Simulation summary

Task: estimate the DFT (r2SCAN) result for Sn at the coincidence-site interface joining W(001) to TiN(001) (one solute atom per 0.80 nm², matched at 8:9 surface cells, rotated by 45°, TiN strained by -0.2% and -0.2%) (remark: this method missed its lab check; an idealized interface, with no sites tried inside the TiN).
Answer: Δ(2γ_int) per solute atom in the Rice-Wang model, solute on the W fracture surface (negative = embrittling) -2.46 eV and ΔW_sep (solute on the W fracture surface) -0.49 J m-2

Q: What does DFT (PBEsol) give for Ir at the [001] Σ13 (510) symmetric tilt grain boundary in bcc Mo (one solute atom per 0.76 nm²) (remark: only its sign in r2SCAN was checked against measurements)?
A: The Rice-Wang ΔW_sep per solute, most favorable free-surface site on either side of the fracture (< 0 embrittling) is -0.48 eV.

Task: estimate the DFT (r2SCAN) result for Ni_W at the (211) twin boundary in C11b WSi2 (one solute atom per 0.85 nm²) (remark: not checked against measurements).
Answer: Rice-Wang ΔW_sep per solute, most favorable free-surface site on either side of the fracture (< 0 embrittling) -1.83 eV, change in ideal work of separation per area, solute in its most stable free-surface site on either side -0.34 J m-2 and free surface segregation energy E_seg (bulk WSi2 substitutional reference, solute in its lowest-energy site on either fracture surface, exothermic negative) -2.70 eV

Q: What does RPBE give for the Σ5 (310)[001] symmetric tilt coincidence-site-lattice boundary in CsCl-type IrAl with Sn occupying the Ir site (one solute atom per 0.85 nm²) (remark: not checked against measurements)?
A: The Rice-Wang ΔW_sep per solute, most favorable free-surface site on either side of the fracture (< 0 embrittling) is -2.45 eV.

Task: estimate the DFT (PBEsol) result for Mo at the coincidence interface of Ir(111) with β-Si3N4(0001) (one solute atom per 1.60 nm², matched at 25:3 surface cells, rotated by 30°, Si3N4 strained by 3.2% and 3.2%) (remark: the same calculation in r2SCAN missed its lab check; an idealized interface, with no sites tried inside the Si3N4; the fracture surfaces are metastable; includes a transfer of charge that parted faces wouldn't have).
Answer: Rice-Wang strengthening energy per solute atom (positive = strengthening, negative = embrittling), solute remaining on the Si3N4 surface 2.89 eV

Task: estimate the RPBE result for Ag segregant at the N-terminated Mo(110)/TiN(111) coincidence interface (one solute atom per 0.98 nm², matched at 14:13 surface cells, rotated by 0.8°, TiN strained by 0.2% and -2.7%) (remark: the same calculation in r2SCAN missed its lab check; an idealized interface, with no sites tried inside the TiN; the fracture surfaces are metastable).
Answer: Δ(2γ_int) per solute atom in the Rice-Wang model, solute on the Mo fracture surface (negative = embrittling) -1.88 eV

Q: What does DFT (r2SCAN) give for Pd at the Σ3 (112)[1-10] symmetric tilt grain boundary in fcc Rh (one solute atom per 0.71 nm²) (remark: only its sign was checked against measurements)?
A: The ΔW_sep per solute atom (Rice-Wang), as-cleaved solute site, negative for embrittlement is -0.14 eV and the Δ(2γ_int), solute left at its as-cleaved site is -0.03 J m-2.

Task: estimate the DFT (r2SCAN) result for RuAl(110)/α-quartz SiO2(0001) CSL heterointerface (O-terminated SiO2) with interstitial H (one solute atom per 1.26 nm², matched at 10:6 surface cells, rotated by 0°, SiO2 strained by 1.1% and -1%) (remark: this method missed its lab check; an idealized interface, with no sites tried inside the SiO2; the partner has distorted; the fracture surfaces are metastable; may not be fully relaxed; the host has moments that may be an artifact; the interface was relaxed in a higher electronic state; the conductor would break within itself first; the bare oxygen-rich face may have a lower form).
Answer: Rice-Wang strengthening energy per solute atom (positive = strengthening, negative = embrittling), solute remaining on the RuAl surface 0.12 eV and ΔW_sep (solute on the RuAl fracture surface) 0.02 J m-2

Q: What does RPBE give for H_i at the (011) twin in C54 TiSi2 (one solute atom per 1.13 nm², with a the shortest axis and c the longest) (remark: not checked against measurements; the fracture surfaces are metastable; may depend strongly on the coverage)?
A: The Rice-Wang ΔW_sep per solute, most favorable free-surface site on either side of the fracture (< 0 embrittling) is -0.70 eV.

Task: estimate the DFT (r2SCAN) result for W segregated at the Σ7 (321)[-111] symmetric tilt grain boundary in fcc Cu (one solute atom per 0.96 nm²) (remark: only its sign was checked against measurements).
Answer: Rice-Wang ΔW_sep per solute, most favorable free-surface site on either side of the fracture (< 0 embrittling) 0.05 eV and change in ideal work of separation per area, solute in its most stable free-surface site on either side 0.01 J m-2

Q: What does RPBE give for Ni at the Cu(111)/N-terminated wurtzite AlN(000-1) coincidence interface (one solute atom per 0.72 nm², matched at 13:9 surface cells, rotated by 13.9°, AlN strained by -2.2% and -2.2%) (remark: the same calculation in r2SCAN missed its lab check; an idealized interface, with no sites tried inside the AlN; the cell's two interfaces act on each other across the thin layer; the conductor would break within itself first; the fracture surfaces are metastable)?
A: The Δ(2γ_int) per solute atom in the Rice-Wang model, solute on the Cu fracture surface (negative = embrittling) is 0.02 eV.

Q: What does RPBE+D4 give for W at the coincidence interface of Ir(111) with two sheets of graphene (one solute atom per 0.83 nm², matched at 13:16 surface cells, rotated by 13.9°, graphene strained by -0.5% and -0.5%) (remark: the same calculation in r2SCAN missed its lab check; an idealized interface, with no sites tried inside the graphene)?
A: The Δ(2γ_int) per solute atom in the Rice-Wang model, solute on the Ir fracture surface (negative = embrittling) is 0.03 eV.

Task: estimate the DFT (r2SCAN) result for interstitial B at the coincidence interface of tetragonal WSi2(110) with N-terminated TiN(111) (one solute atom per 0.71 nm², matched at 4:9 surface cells, rotated by 0.2°, TiN strained by 1.2% and 0.4%) (remark: this method missed its lab check; an idealized interface, with no sites tried inside the TiN; the fracture surfaces are metastable).
Answer: Rice-Wang strengthening energy per solute atom (positive = strengthening, negative = embrittling), solute remaining on the WSi2 surface -0.14 eV and ΔW_sep (solute on the WSi2 fracture surface) -0.03 J m-2

Task: estimate the DFT (r2SCAN) result for oxygen interstitial at the coincident-site interface joining IrAl(110) to the Ta-terminated WC-type TaN(0001) face (one solute atom per 1.14 nm², matched at 9:16 surface cells, rotated by 5.9°, TaN strained by -0.4% and -4.2%) (remark: this method missed its lab check; an idealized interface, with no sites tried inside the TaN; the host has moments that may be an artifact; the conductor would break within itself first).
Answer: Rice-Wang strengthening energy per solute atom (positive = strengthening, negative = embrittling), solute remaining on the IrAl surface -0.06 eV and ΔW_sep (solute on the IrAl fracture surface) -0.01 J m-2

Task: estimate the RPBE result for S substituting for Si at the coincidence interface of C54 TiSi2(001) with N-terminated TiN(111) (one solute atom per 1.38 nm², matched at 7:19 surface cells, rotated by 4.2°, TiN strained by -3.1% and -3.6%, with a the shortest axis and c the longest) (remark: the same calculation in r2SCAN missed its lab check; an idealized interface, with no sites tried inside the TiN; may depend strongly on the coverage; the host has moments that may be an artifact; the conductor would break within itself first; the fracture surfaces are metastable).
Answer: Rice-Wang strengthening energy per solute atom (positive = strengthening, negative = embrittling), solute remaining on the TiSi2 surface -2.17 eV

Q: What does DFT (r2SCAN) give for Ge replacing Al at the (112)[1-10] STGB in θ-CuAl2 (one solute atom per 0.83 nm²) (remark: not checked against measurements; the fracture surfaces are metastable)?
A: The Rice-Wang ΔW_sep per solute, most favorable free-surface site on either side of the fracture (< 0 embrittling) is -1.10 eV, the change in ideal work of separation per area, solute in its most stable free-surface site on either side is -0.21 J m-2 and the free surface segregation energy E_seg (bulk CuAl2 substitutional reference, solute in its lowest-energy site on either fracture surface, exothermic negative) is -1.14 eV.

Q: What does DFT (PBEsol) give for Ru (hcp) sigma-7 (21-30)[0001] symmetric tilt boundary containing Y (one solute atom per 0.61 nm²) (remark: only its sign in r2SCAN was checked against measurements; the host has moments that may be an artifact)?
A: The Rice-Wang ΔW_sep per solute, most favorable free-surface site on either side of the fracture (< 0 embrittling) is -1.07 eV.

Q: What does DFT (r2SCAN) give for P at the coincidence interface of Cu(111) with C-terminated 3C-SiC(-1-1-1) (one solute atom per 0.72 nm², matched at 13:9 surface cells, rotated by 13.9°, SiC strained by -1.4% and -1.4%) (remark: this method missed its lab check; an idealized interface, with no sites tried inside the SiC; includes a transfer of charge that parted faces wouldn't have)?
A: The Rice-Wang strengthening energy per solute atom (positive = strengthening, negative = embrittling), solute remaining on the SiC surface is -0.87 eV and the ΔW_sep (solute on the SiC fracture surface) is -0.19 J m-2.

Task: estimate the rev-vdW-DF2 result for Zr at the coherent interface of Cu(111) with two sheets of h-BN (one solute atom per 0.66 nm², matched at 1:1 surface cells, rotated by 0°, BN strained by 0.7% and 0.7%) (remark: the same calculation in r2SCAN missed its lab check; an idealized interface, with no sites tried inside the BN; includes a transfer of charge that parted faces wouldn't have).
Answer: Rice-Wang strengthening energy per solute atom (positive = strengthening, negative = embrittling), solute remaining on the BN surface 5.10 eV

Q: What does DFT (PBEsol) give for Ta at the Ir/α-Al2O3 coincidence phase boundary, (111) plane of Ir against the Al-terminated (0001) plane of α-Al2O3 (one solute atom per 0.77 nm², matched at 3:1 surface cells, rotated by 30°, Al2O3 strained by -1.1% and -1.1%) (remark: the same calculation in r2SCAN missed its lab check; an idealized interface, with no sites tried inside the Al2O3; the cell's two interfaces act on each other across the thin layer)?
A: The Δ(2γ_int) per solute atom in the Rice-Wang model, solute on the Ir fracture surface (negative = embrittling) is 0.09 eV.

Task: estimate the DFT (PBEsol) result for substitutional Co on the Si sublattice at the Σ5 (210)/[001] STGB in fluorite NiSi2 (one solute atom per 1.30 nm²) (remark: not checked against measurements; the fracture surfaces are metastable; the cut leaves faces that lie above the crystal's plain ones).
Answer: Rice-Wang ΔW_sep per solute, most favorable free-surface site on either side of the fracture (< 0 embrittling) 0.34 eV

Task: estimate the DFT (r2SCAN) result for Hf segregant at the N-terminated Cu(111)/WC-type TaN(0001) coincidence interface (one solute atom per 0.66 nm², matched at 4:3 surface cells, rotated by 30°, TaN strained by -0.6% and -0.6%) (remark: this method missed its lab check; an idealized interface, with no sites tried inside the TaN; may depend strongly on the coverage; the two sides sheared, so it depends on the coverage; the fracture surfaces are metastable).
Answer: Rice-Wang strengthening energy per solute atom (positive = strengthening, negative = embrittling), solute remaining on the TaN surface -1.03 eV and ΔW_sep (solute on the TaN fracture surface) -0.25 J m-2

Task: estimate the RPBE result for Cl replacing Ti at the N-terminated wurtzite AlN(000-1)/C54 TiSi2(001) coincidence interface (one solute atom per 0.79 nm², matched at 4:9 surface cells, rotated by 0.1°, AlN strained by 2.5% and 1.9%, with a the shortest axis and c the longest) (remark: the same calculation in r2SCAN missed its lab check; an idealized interface, with no sites tried inside the AlN; may depend strongly on the coverage; the conductor would break within itself first; the fracture surfaces are metastable).
Answer: Rice-Wang strengthening energy per solute atom (positive = strengthening, negative = embrittling), solute remaining on the TiSi2 surface -4.43 eV

Task: estimate the RPBE result for Mg impurity at the Σ9 (114)[1-10] symmetric tilt grain boundary in body-centered cubic W (one solute atom per 0.85 nm²) (remark: only its sign in r2SCAN was checked against measurements).
Answer: Rice-Wang ΔW_sep per solute, most favorable free-surface site on either side of the fracture (< 0 embrittling) -1.20 eV

Q: What does DFT (r2SCAN) give for Mg-segregated Mo(110)/Ti(0001) coincidence interface (one solute atom per 1.05 nm², matched at 15:14 surface cells, rotated by 0.4°, Ti strained by 1.4% and -0.6%) (remark: this method missed its lab check; an idealized interface, with no sites tried inside the Ti; the partner has distorted; a lower, rearranged form isn't counted; the host has moments that may be an artifact)?
A: The Δ(2γ_int) per solute atom in the Rice-Wang model, solute on the Ti fracture surface (negative = embrittling) is -1.20 eV and the ΔW_sep (solute on the Ti fracture surface) is -0.18 J m-2.

Task: estimate the RPBE result for Cu on the Ni site at the Pnma NiSi(010)/Ta-terminated WC-type TaN(0001) coincidence interface (one solute atom per 1.42 nm², matched at 5:19 surface cells, rotated by 7.4°, TaN strained by 3.5% and -3%) (remark: the same calculation in r2SCAN missed its lab check; an idealized interface, with no sites tried inside the TaN; the conductor would break within itself first).
Answer: Rice-Wang strengthening energy per solute atom (positive = strengthening, negative = embrittling), solute remaining on the NiSi surface -0.26 eV

Task: estimate the RPBE result for Si-segregated Cu(111)/Ti(0001) coincidence interface (one solute atom per 0.66 nm², matched at 4:3 surface cells, rotated by 30°, Ti strained by -0.6% and -0.6%) (remark: the same calculation in r2SCAN missed its lab check; an idealized interface, with no sites tried inside the Ti; the conductor would break within itself first).
Answer: Δ(2γ_int) per solute atom in the Rice-Wang model, solute on the Ti fracture surface (negative = embrittling) 0.31 eV

Task: estimate the RPBE result for Ru in place of Ti at the coincidence-lattice heterointerface of C54 TiSi2(001) and Si-terminated 3C-SiC(111) (one solute atom per 0.59 nm², matched at 3:7 surface cells, rotated by 10.7°, SiC strained by 1.6% and 1%, with a the shortest axis and c the longest) (remark: the same calculation in r2SCAN missed its lab check; an idealized interface, with no sites tried inside the SiC; includes a transfer of charge that parted faces wouldn't have).
Answer: Rice-Wang strengthening energy per solute atom (positive = strengthening, negative = embrittling), solute remaining on the SiC surface 2.17 eV

Task: estimate the RPBE result for S at the coincidence-site interface formed by Ru(0001) and 3C-SiC(111) with Si termination (one solute atom per 0.76 nm², matched at 4:3 surface cells, rotated by 30°, SiC strained by 1.4% and 1.4%) (remark: the same calculation in r2SCAN missed its lab check; an idealized interface, with no sites tried inside the SiC).
Answer: Δ(2γ_int) per solute atom in the Rice-Wang model, solute on the Ru fracture surface (negative = embrittling) -3.39 eV